Computed values

crystal	symmetry	system	method	remark	result
baddeleyite-type HfO2	-	Ir atom occupying a Hf lattice site (Ir(Hf)), net spin 1 μB at charge -4 and 0 μB at charge -5, in a metastable form at charge -4	DD-r2SCAN	it has rearranged away from the named sites; one charge is never the lowest (negative U); an unsure charge correction; the host also self-traps holes; such values missed their lab check	emission width at 0 K (hole capture at charge -5) 0.49 eV
3C-SiC	F-43m, no. 216	vacant Si site (Vac(Si)), net spin 0 μB at charge 0 and 1 μB at charge -1, in a metastable form at charge -1	HISS	the spin is unsure; may be a broken-symmetry spin state; such values missed their lab check	emission width at 0 K (hole capture at charge -1) 0.41 eV
diamond cubic Si	Fd-3m, no. 227	vacancy (Vac(Si)), net spin 0 μB at charge 0 and 1 μB at charge -1	r²SCAN	the spin is unsure; such values missed their lab check	emission width at 0 K (hole capture at charge -1) 0.08 eV
α-GaN	-	Si atom occupying a N lattice site (Si(N)), net spin 1 μB at charge +4 and 0 μB at charge +3, in a metastable form at charge +4	HISS	it has rearranged away from the named sites; one charge is never the lowest (negative U); the same atoms are lower as another defect; an unsure charge correction; such values missed their lab check	emission width at 0 K (electron capture at charge +4) 0.41 eV
beta-Si3N4	-	antisite N on the Si sublattice (N(Si)), net spin 1 μB at charge 0 and 0 μB at charge -1, in a metastable form at charge -1	r²SCAN	such values missed their lab check	emission width at 0 K (electron capture at charge 0) 0.51 eV; emission width at 0 K (hole capture at charge -1) 0.53 eV
alpha-quartz SiO2	P3221	interstitial K, net spin 1 μB at charge 0 and 0 μB at charge -1, in a metastable form at charge 0	HSE	one charge is never the lowest (negative U); such values missed their lab check	emission width at 0 K (hole capture at charge -1) 0.67 eV